- ordered Mo0.25W0.75Ge2 (space group Immm): r²SCAN average bond length from Mo to its 10 closest atoms 2.709 angstrom